Computed values

PtSnS4 (space group P2/m), holes; HSE06 + spin-orbit coupling; 300 K Seebeck coefficient when doped to 1e+18 carriers per cubic centimeter 551 μV/K; 300 K Seebeck coefficient when doped to 1e+19 carriers per cubic centimeter 353 μV/K; 300 K Seebeck coefficient when doped to 1e+20 carriers per cubic centimeter 163 μV/K; 300 K Seebeck coefficient when doped to 1e+21 carriers per cubic centimeter 41 μV/K
SmKSe$_2$ (space group R$\bar{3}$m, no. 166); r2SCAN+rVV10; V/N 29.6 Å³/atom
WCa$_2$O$_5$ (space group C2, no. 5), electrons; HSE06 + spin-orbit coupling; 900 K Seebeck coefficient when doped to 1e+18 carriers per cubic centimeter -781 μV/K; 900 K Seebeck coefficient when doped to 1e+19 carriers per cubic centimeter -582 μV/K; 900 K Seebeck coefficient when doped to 1e+20 carriers per cubic centimeter -384 μV/K; 900 K Seebeck coefficient when doped to 1e+21 carriers per cubic centimeter -190 μV/K
Cd$_2$HgS$_3$ (space group Cmc2$_1$, no. 36), electrons; HSE06 + spin-orbit coupling; 600 K Seebeck coefficient when doped to 1e+18 carriers per cubic centimeter -339 μV/K; 600 K Seebeck coefficient when doped to 1e+19 carriers per cubic centimeter -158 μV/K; 600 K Seebeck coefficient when doped to 1e+20 carriers per cubic centimeter -49 μV/K